Computed values

Q: What does PBEsol on HSE06 geometries give for a missing Zn atom adjacent to a Li substitutional on Zn in zinc(II) oxide (charge -1, spin 1, about C1 symmetry, nucleus: Zn with 4 O at 1.93 to 2.01 Å, 3.97 Å from the atom with the most spin)?
A: The ⁶⁷Zn electric quadrupole coupling e²qQ/h is 7.96 MHz and the Voronoi spin population of the atom is 0.016 electrons.